First-principles data

When the aluminum-containing Σ = 3 (111)[11̄0] symmetrical tilt (coherent twin) boundary in face-centred cubic Ir (on Ir sites, solute coverage 3.12 atoms/nm²) is calculated with r²SCAN, the shortest Al-Ir distance is 2.70 Å, the Bader charge of the Al solute is 2.30 e and the expansion normal to the boundary, relative to the clean one is -0.01 Å.